Simulation summary

Task: estimate the r2SCAN+U result for monoclinic NiCuF$_5$ (C2/c).
Answer: atomic volume 12.1 Å3/atom

Q: What does r²SCAN give for orthorhombic VNaN$_2$ (Cmce)?
A: The ΔE$_f$ is -0.82 eV/atom.

Task: estimate the an optimally tuned hybrid (PBE-based, with a spin-orbit correction) result for rhombohedral CsH$_3$F$_4$ (R3c).
Answer: calculated optimally tuned hybrid-functional separation between the lowest direct gap and the fundamental gap 0.00 eV

Q: What does r²SCAN give for monoclinic TiRbSe$_2$ (C2/c)?
A: The D$_{calc}$ is 3.66 g/cm^3 and the cohesion energy is 4.06 eV/atom.

Task: estimate the r2SCAN+rVV10 result for trigonal potassium hexafluorochromate(IV) (K$_2$CrF$_6$) (P-3m1).
Answer: calculated VBM–CBM gap 0.67 eV

Q: What does PBE give for orthorhombic BaTe$_2$O$_6$ (Cmcm)?
A: The atomic volume is 15.4 Å3/atom.

Q: What does r2SCAN+D4 give for LaMoSbO6 (P-421m)?
A: The ΔE$_f$ is -2.46 eV/atom.

Task: estimate the r²SCAN result for trigonal Mn$_2$CaP$_2$ (P-3m1).
Answer: magnetic moment per atom 0.00 Bohr magnetons per atom

Q: What does r²SCAN give for tetragonal LaRbF$_4$ (I4$_1$/amd)?
A: The calculated volume deformation potential a$_V$ of the bandgap is -5.16 eV, the pressure coefficient of the energy gap (dE_g/dp) is 84.4 meV per GPa and the calculated change in the minimum direct gap per unit volumetric strain is -5.18 eV.

Q: What does derived from r2SCAN and from the RPA on formation and cohesion (on PBEsol's orbitals) give for hexagonal RuTiP (P-62m)?
A: The RPA correction to the DFT formation energy is 0.07 eV/atom.

Q: What does r2SCAN+rVV10 give for hexagonal Cr$_2$RbSbTe$_2$ (P6$_3$/mmc)?
A: The atomic volume is 27.5 Å3/atom.

Task: estimate the r²SCAN result for Ca2Zr5O12 (P1).
Answer: magnetic moment per atom 0.00 Bohr magnetons per atom

Q: What does r²SCAN give for NiAs-type BaO (P63/mmc)?
A: The atomic volume is 20.5 Å3/atom.

Task: estimate the r2SCAN+rVV10 result for monoclinic AgRbF$_5$ (P2$_1$).
Answer: maximum local magnetic moment 0.33 μ_B, magnetization 0.00 T and energy gain of the FM state over the most stable alternative spin configuration -24 meV per magnetic atom

Task: estimate the r²SCAN result for cubic FeMnTiSi (F-43m).
Answer: ΔE$_f$ -0.41 eV/atom

Task: estimate the r2SCAN+U result for cubic FeAgRb$_2$F$_6$ (Fm-3m).
Answer: atomic volume 16.3 Å3/atom